Simulation summary

At the HSE06 level, CdAlPSe (space group R3m, #160) (on the lattice of ZnAlPSe) shows a calculated band gap of 2.61 eV.